r2SCAN+rVV10 predicts that a Cl atom (bonded to Ta, and to Hf of the surface; Cl-Ta 2.40 Å, Cl-surface Hf 2.85 Å) of intact adsorbed TaCl5 on bare monoclinic HfO2(001) (coverage 0.95 per nm²) (remark: the surface is metastable, as it has a lower form; at best metastable, as a reacted form is lower) has a height above the adsorbate-free surface's top heavy atom of 1.5 Å.